We ran HSE06 + transition-state theory with r2SCAN prefactors on a-InGaZnO4 containing one V_O (cooling rate = 270 K/ps) (sample #8, 168 atoms) (remark: a learned potential made the glass; not checked against measurements; corrected for the glass's own relaxation) and found that its Arrhenius activation energy of the defect diffusivity (q = +2, 100–400 °C) is 1.30 eV and its log10 of the pre-exponential factor of the diffusion coefficient in cm²/s, q = +2, from 100 to 400 °C is -1.9.
We ran HSE06 (relaxed in HSE06) + transition-state theory with r2SCAN prefactors on H_i in a-In-Ga-Zn-O (In:Ga:Zn = 2:1:1) (sample #2, 171 atoms) (remark: a learned potential made the glass; the activation energy is too high, to judge by measurements) and found that its Arrhenius activation energy of the defect diffusivity (q = +1, 100–400 °C) is 1.17 eV and its log10 of the pre-exponential factor of the diffusion coefficient in cm²/s, q = +1, from 100 to 400 °C is -1.7.